Crystal & Case & Theory & Remark & Result \\
\hline
amorphous indium gallium zinc oxide with an atomic ratio of In:Ga:Zn = 2:3:1 & O atom (neighbours Ga at 1.81 Å (which has 3 O), Zn at 1.95 Å (4 O), In at 2.14 Å (5 O); 1.96 Å from the defect) at an O vacancy holding one H (charge +1; as H on metal; the missing O was bonded to 1 In, 2 Ga and 1 Zn; nearest metals Ga at 1.8 Å, Zn at 2.2 Å, In at 2.4 Å, Ga at 3.1 Å and Zn at 3.5 Å) & LAK on r2SCAN geometries & such values missed their lab check; a learned potential made the glass; includes a lasting rearrangement of the glass & nuclear quadrupole coupling constant C_Q of ¹⁷O 4.84 MHz; electric field gradient asymmetry parameter 0.21 \\
amorphous indium gallium zinc oxide with an atomic ratio of In:Ga:Zn = 1:4:1 & O atom (bonded to 2 In and 1 Ga; to 2 In, 1 Ga and 1 Zn without the defect; 2.64 Å from the defect) at an O vacancy holding one H (charge +1; as H on metal; the missing O was bonded to 1 In and 2 Ga; nearest metals Ga at 1.8 Å, Ga at 1.9 Å, In at 2.4 Å, Ga at 3.2 Å and Ga at 3.5 Å) & DFT (r2SCAN) & such values missed their lab check; a learned potential made the glass & nuclear quadrupole coupling constant C_Q of ¹⁷O 4.79 MHz; electric field gradient asymmetry parameter 0.16 \\
amorphous indium gallium zinc oxide with an atomic ratio of In:Ga:Zn = 4:1:1 & O atom (bonded to 2 In and 1 Zn at 2.01 to 2.06 Å), defect-free quenched configuration #6 & HSE06 on r2SCAN geometries & such values missed their lab check; a learned potential made the glass; the sign means little, as η is near 1 & nuclear quadrupole coupling constant C_Q of ¹⁷O -6.03 MHz \\
amorphous Ga-Zn oxide (Ga:Zn = 1:2) & O atom (bonded to 1 Ga and 3 Zn; 2.87 Å from the defect) at an O vacancy holding two H (charge 0; as two H on metals; the missing O was bonded to 1 Ga and 3 Zn; nearest metals Ga at 1.8 Å, Zn at 2.1 Å, Zn at 2.2 Å, Zn at 3.1 Å and Zn at 3.2 Å) & DFT (r2SCAN) & such values missed their lab check; a learned potential made the glass; includes a lasting rearrangement of the glass & nuclear quadrupole coupling constant C_Q of ¹⁷O -2.97 MHz; electric field gradient asymmetry parameter 0.82 \\
amorphous In-Zn oxide (In:Zn = 2:1) & O atom (bonded to 3 In; 3.57 Å from the defect) at an O vacancy holding two H (charge +2; as one H on metal and a hydroxyl; the missing O was bonded to 3 In and 1 Zn; nearest metals In at 2.1 Å, In at 2.1 Å, In at 2.6 Å, Zn at 2.9 Å and In at 3.2 Å) & DFT (r2SCAN) & such values missed their lab check; a learned potential made the glass & nuclear quadrupole coupling constant C_Q of ¹⁷O 4.13 MHz; electric field gradient asymmetry parameter 0.25 \\
a-InGaO (In:Ga = 1:5) & O atom (bonded to 3 Ga; 3.83 Å from the defect) at interstitial H (charge -1; as a hydroxyl; nearest metals Ga at 2.6 Å, In at 2.7 Å, Ga at 2.8 Å, Ga at 3.1 Å and Ga at 3.2 Å) & LAK on r2SCAN geometries & such values missed their lab check; a learned potential made the glass; metals trap two of the electrons, and in HSE06 such forms are almost never as stable as charge +1; includes a lasting rearrangement of the glass & nuclear quadrupole coupling constant C_Q of ¹⁷O 5.01 MHz \\
amorphous indium gallium zinc oxide with an atomic ratio of In:Ga:Zn = 3:2:1 & O atom (bonded to 2 Ga and 1 Zn; 3.62 Å from the defect) at an O vacancy (charge +2; the missing O was bonded to 2 In, 1 Ga and 1 Zn; nearest metals In at 2.3 Å, In at 2.3 Å, Ga at 2.3 Å, Zn at 2.4 Å and Ga at 3.6 Å) & LAK on r2SCAN geometries & such values missed their lab check; a learned potential made the glass; includes a lasting rearrangement of the glass & nuclear quadrupole coupling constant C_Q of ¹⁷O 4.21 MHz \\
a-InGaO (In:Ga = 2:1) & O atom (bonded to 2 In and 2 Ga; 2.58 Å from the defect) at an O vacancy (charge +2; the missing O was bonded to 2 In and 1 Ga; nearest metals Ga at 2.6 Å, In at 2.6 Å, In at 2.8 Å, In at 3.2 Å and In at 3.4 Å) & LAK on r2SCAN geometries & such values missed their lab check; a learned potential made the glass; includes a lasting rearrangement of the glass; the sign means little, as η is near 1 & nuclear quadrupole coupling constant C_Q of ¹⁷O 1.90 MHz \\
Ga$_2$O$_3$ with an amorphous structure & O atom (neighbours Ga at 1.85 Å (which has 5 O), Ga at 1.89 Å (5 O), Ga at 1.97 Å (4 O); 2.64 Å from the defect) at interstitial H (charge -1; as H on metal; nearest metals Ga at 1.6 Å, Ga at 2.5 Å, Ga at 3.0 Å, Ga at 3.2 Å and Ga at 3.3 Å) & LAK on r2SCAN geometries & such values missed their lab check; a learned potential made the glass; usually not the lowest form at this charge; includes a lasting rearrangement of the glass & nuclear quadrupole coupling constant C_Q of ¹⁷O 4.73 MHz; electric field gradient asymmetry parameter 0.02 \\
a-InZnO (In:Zn = 1:3) & O atom (bonded to 4 Zn; 3.16 Å from the defect) at an O vacancy holding one H (charge -1; as H on metal; the missing O was bonded to 2 In and 1 Zn; nearest metals Zn at 1.9 Å, In at 2.1 Å, In at 2.2 Å, Zn at 2.6 Å and Zn at 2.9 Å) & DFT (r2SCAN) & such values missed their lab check; a learned potential made the glass; it may ionize in a larger cell; metals trap two of the electrons, and in HSE06 such forms are almost never as stable as charge +1; the sign means little, as η is near 1 & nuclear quadrupole coupling constant C_Q of ¹⁷O 1.98 MHz; electric field gradient asymmetry parameter 0.93 \\
amorphous indium gallium zinc oxide with an atomic ratio of In:Ga:Zn = 5:1:6 & O atom (bonded to 2 In and 2 Zn; 3.80 Å from the defect) at interstitial H (charge -1; as H on metal; nearest metals Zn at 1.6 Å, In at 2.0 Å, Zn at 2.4 Å, Zn at 2.6 Å and Zn at 3.2 Å) & DFT (r2SCAN) & such values missed their lab check; a learned potential made the glass; usually not the lowest form at this charge; includes a lasting rearrangement of the glass & nuclear quadrupole coupling constant C_Q of ¹⁷O 2.52 MHz; electric field gradient asymmetry parameter 0.81 \\
amorphous indium gallium zinc oxide with an atomic ratio of In:Ga:Zn = 3:1:2 & O atom (bonded to 3 In and 1 Zn; 3.94 Å from the defect) at interstitial H (charge -1; as a hydroxyl; nearest metals In at 2.5 Å, In at 2.6 Å, Zn at 2.6 Å, Zn at 2.7 Å and Zn at 2.7 Å) & HSE06 on r2SCAN geometries & such values missed their lab check; a learned potential made the glass; metals trap two of the electrons, and in HSE06 such forms are almost never as stable as charge +1; includes a lasting rearrangement of the glass & nuclear quadrupole coupling constant C_Q of ¹⁷O -2.11 MHz \\
a-InZnO (In:Zn = 1:2) & O atom (bonded to 2 In and 2 Zn; 2.86 Å from the defect) at an O vacancy holding two H (charge 0; as two H on metals; the missing O was bonded to 1 In and 3 Zn; nearest metals Zn at 1.9 Å, Zn at 2.0 Å, In at 2.1 Å, Zn at 2.7 Å and Zn at 2.9 Å) & LAK on r2SCAN geometries & such values missed their lab check; a learned potential made the glass & nuclear quadrupole coupling constant C_Q of ¹⁷O 1.95 MHz \\
amorphous Ga-Zn oxide (Ga:Zn = 1:1) & O atom (bonded to 1 Ga and 3 Zn; 2.99 Å from the defect) at interstitial H (charge -1; as H on metal; nearest metals Zn at 1.6 Å, Zn at 1.8 Å, Ga at 2.9 Å, Zn at 3.2 Å and Zn at 3.3 Å) & LAK on r2SCAN geometries & such values missed their lab check; a learned potential made the glass; usually not the lowest form at this charge & nuclear quadrupole coupling constant C_Q of ¹⁷O 1.53 MHz \\
amorphous In-Ga oxide (In:Ga = 1:2) & O atom (bonded to 1 In and 2 Ga at 1.81 to 2.14 Å), defect-free, quenched sample 6 & DFT (r2SCAN) & such values missed their lab check; a learned potential made the glass & nuclear quadrupole coupling constant C_Q of ¹⁷O 5.17 MHz; electric field gradient asymmetry parameter 0.36 \\
amorphous InGaZnO4 of low density (5.24 g/cm³) & O atom (bonded to 2 Ga and 1 Zn; 2.79 Å from the defect) at an O vacancy with one H 2.5 Å away (charge -1; as H on metal; the missing O was bonded to 1 In and 2 Zn; the metals nearest to the vacant site are Zn at 1.2 Å, In at 1.9 Å, Zn at 2.8 Å, Ga at 3.1 Å and Ga at 3.4 Å) & DFT (r2SCAN) & such values missed their lab check; a learned potential made the glass; metals trap two of the electrons, and in HSE06 such forms are almost never as stable as charge +1; the sign means little, as η is near 1 & nuclear quadrupole coupling constant C_Q of ¹⁷O 3.72 MHz; electric field gradient asymmetry parameter 0.93 \\